{"compound": "the gas-phase reaction HN(CH3)2 + cyclo[NHSiH2NHSiH2] → CH3N(CH3)SiH2NHSiH2NH2", "system": "second reactant: a molecular model of a silazane ring of two Si; surface modeled: silicon nitride", "method": "transition-state theory with Eckart tunneling on r2SCAN-D4//ωB97X-D3(BJ)", "remark": "not checked against measurements; a structure keeps a stray imaginary mode", "log10 rate constant (cm3 molecule-1 s-1, 100 °C, high-P limit)": -18.2, "log10 rate constant (cm3 molecule-1 s-1, 200 °C, high-P limit)": -17.4, "log10 rate constant (cm3 molecule-1 s-1, 300 °C, high-P limit)": -16.9, "log10 rate constant (cm3 molecule-1 s-1, 400 °C, high-P limit)": -16.5}
{"compound": "gas-phase reaction between SiHCl3 and SiH2 yielding the insertion product SiH3SiCl3", "method": "transition-state theory with Eckart tunneling on CCSD(T)//ωB97X-D3(BJ)", "remark": "the same calculation in ωB97M-V missed its lab check on rates; part of the path wasn't followed, so the barrier may be higher; overstated, as the saddle lies below the reactants; may be far slower at low pressure", "log10 rate constant (cm3 molecule-1 s-1, 100 °C, high-P limit)": -12.0, "log10 rate constant (cm3 molecule-1 s-1, 200 °C, high-P limit)": -12.2, "log10 rate constant (cm3 molecule-1 s-1, 300 °C, high-P limit)": -12.4, "log10 rate constant (cm3 molecule-1 s-1, 400 °C, high-P limit)": -12.4}
{"compound": "gas-phase reaction HfCpCl3 + Si(OH)2(OSiH3)2 → Hf(OSi(OH)(OSiH3)2)Cl3 + CpH", "system": "second reactant: a molecular model of a geminal silanol; surface modeled: silica", "method": "transition-state theory with Eckart tunneling on PBE0-D3(BJ)//ωB97X-D3(BJ)", "remark": "not checked against measurements; another of the model's groups binds in the highest saddle, which may lie too low; part of the path wasn't followed, so the barrier may be higher", "log10 rate constant (cm3 molecule-1 s-1, 100 °C, high-P limit)": -23.2, "log10 rate constant (cm3 molecule-1 s-1, 200 °C, high-P limit)": -22.1, "log10 rate constant (cm3 molecule-1 s-1, 300 °C, high-P limit)": -21.4, "log10 rate constant (cm3 molecule-1 s-1, 400 °C, high-P limit)": -20.8}
{"compound": "the gas-phase protolysis NbCl5 + CH3OH → Nb(CH3O)Cl4 + HCl", "method": "transition-state theory with Eckart tunneling on PW6B95-D3(BJ)//ωB97X-D3(BJ)", "remark": "the same calculation in ωB97M-V missed its lab check on rates", "log10 rate constant (cm3 molecule-1 s-1, 100 °C, high-P limit)": -14.4, "log10 rate constant (cm3 molecule-1 s-1, 200 °C, high-P limit)": -14.3, "log10 rate constant (cm3 molecule-1 s-1, 300 °C, high-P limit)": -14.1, "log10 rate constant (cm3 molecule-1 s-1, 400 °C, high-P limit)": -14.0}
{"compound": "gas-phase reaction HfI4 + Si(OH)(NH2)3 → Hf(OSi(NH2)3)I3 + HI", "system": "second reactant: a molecular model of a silanol on nitride; surface modeled: silicon nitride", "method": "transition-state theory with Eckart tunneling on r2SCAN-D4//ωB97X-D3(BJ)", "remark": "not checked against measurements; another of the model's groups binds in the highest saddle, which may lie too low; overstated, as the saddle lies below the reactants", "log10 rate constant (cm3 molecule-1 s-1, 100 °C, high-P limit)": -10.1, "log10 rate constant (cm3 molecule-1 s-1, 200 °C, high-P limit)": -11.3, "log10 rate constant (cm3 molecule-1 s-1, 300 °C, high-P limit)": -12.1, "log10 rate constant (cm3 molecule-1 s-1, 400 °C, high-P limit)": -12.7}
{"compound": "gas-phase reaction WCl5 + Si(NH2)(OSiH3)3 → W(NH2)Cl4 + SiCl(OSiH3)3", "system": "second reactant: a molecular model of an amino group on oxide; surface modeled: silicon oxynitride", "method": "transition-state theory with Eckart tunneling on ωB97M-V//ωB97X-D3(BJ)", "remark": "not checked against measurements; overstated, as the saddle lies below the reactants; strong spin-orbit coupling is left out", "log10 rate constant (cm3 molecule-1 s-1, 100 °C, high-P limit)": -16.5, "log10 rate constant (cm3 molecule-1 s-1, 200 °C, high-P limit)": -16.6, "log10 rate constant (cm3 molecule-1 s-1, 300 °C, high-P limit)": -16.6, "log10 rate constant (cm3 molecule-1 s-1, 400 °C, high-P limit)": -16.6}
{"compound": "gas-phase abstraction Ru(EtCp)2 + H → Ru(cyclo[C(CHCH3)CHCHCHCH])(EtCp) + H2", "method": "transition-state theory with Eckart tunneling on ωB97M-V//ωB97X-D3(BJ)", "remark": "not checked against measurements", "log10 rate constant (cm3 molecule-1 s-1, 100 °C, high-P limit)": -14.1, "log10 rate constant (cm3 molecule-1 s-1, 200 °C, high-P limit)": -13.4, "log10 rate constant (cm3 molecule-1 s-1, 300 °C, high-P limit)": -12.9, "log10 rate constant (cm3 molecule-1 s-1, 400 °C, high-P limit)": -12.5}
{"compound": "gas-phase reaction MoCp2 + SiH3OH → MoH(OSiH3)Cp2", "system": "second reactant: a molecular model of a lone silanol, in its smallest model; surface modeled: silica", "method": "transition-state theory with Eckart tunneling on ωB97M-V//ωB97X-D3(BJ)", "remark": "not checked against measurements; needs a change of spin, so may be far slower", "log₁₀ k_∞ at 100 °C (singlet PES, k_∞ in cm³ molec⁻¹ s⁻¹)": -21.4, "log₁₀ k_∞ at 200 °C (singlet PES, k_∞ in cm³ molec⁻¹ s⁻¹)": -20.2, "log₁₀ k_∞ at 300 °C (singlet PES, k_∞ in cm³ molec⁻¹ s⁻¹)": -19.4, "log₁₀ k_∞ at 400 °C (singlet PES, k_∞ in cm³ molec⁻¹ s⁻¹)": -18.8}
{"compound": "gas-phase reaction Si(CH3)3(NHSi(CH3)3) + Si(OH)(CH3)(OSiH3)2 → Si(CH3)(OSiH3)2(OSi(CH3)3) + Si(CH3)3(NH2)", "system": "second reactant: a molecular model of a silanol beside a methyl; surface modeled: a low-k organosilicate", "method": "transition-state theory with Eckart tunneling on PBE0-D3(BJ)//ωB97X-D3(BJ)", "remark": "not checked against measurements", "log10 rate constant (cm3 molecule-1 s-1, 100 °C, high-P limit)": -26.6, "log10 rate constant (cm3 molecule-1 s-1, 200 °C, high-P limit)": -24.9, "log10 rate constant (cm3 molecule-1 s-1, 300 °C, high-P limit)": -23.7, "log10 rate constant (cm3 molecule-1 s-1, 400 °C, high-P limit)": -22.9}
{"compound": "gas-phase ligand exchange Co(acac)2 + BH3 → CoH(acac) + BH2OC(CH3)(CHC(CH3)(O))", "system": "acac: acetylacetonate", "method": "transition-state theory with Eckart tunneling on r2SCAN-D4//ωB97X-D3(BJ)", "remark": "not checked against measurements", "log10 rate constant (cm3 molecule-1 s-1, 100 °C, high-P limit)": -14.7, "log10 rate constant (cm3 molecule-1 s-1, 200 °C, high-P limit)": -14.4, "log10 rate constant (cm3 molecule-1 s-1, 300 °C, high-P limit)": -14.2, "log10 rate constant (cm3 molecule-1 s-1, 400 °C, high-P limit)": -14.1}
{"compound": "reaction of Al(CH3)2Cl with SiH4 to form Al(SiH3)(CH3)2 and HCl in the gas phase", "method": "transition-state theory with Eckart tunneling on PBE0-D3(BJ)//ωB97X-D3(BJ)", "remark": "not checked against measurements", "log10 rate constant (cm3 molecule-1 s-1, 100 °C, high-P limit)": -33.2, "log10 rate constant (cm3 molecule-1 s-1, 200 °C, high-P limit)": -28.9, "log10 rate constant (cm3 molecule-1 s-1, 300 °C, high-P limit)": -26.0, "log10 rate constant (cm3 molecule-1 s-1, 400 °C, high-P limit)": -23.9}
{"compound": "the gas-phase ligand exchange GeH4 + SiH2Cl2 → GeH3Cl + SiH3Cl", "method": "transition-state theory with Eckart tunneling on r2SCAN-D4//ωB97X-D3(BJ)", "remark": "not checked against measurements", "log10 rate constant (cm3 molecule-1 s-1, 100 °C, high-P limit)": -37.8, "log10 rate constant (cm3 molecule-1 s-1, 200 °C, high-P limit)": -32.5, "log10 rate constant (cm3 molecule-1 s-1, 300 °C, high-P limit)": -28.9, "log10 rate constant (cm3 molecule-1 s-1, 400 °C, high-P limit)": -26.4}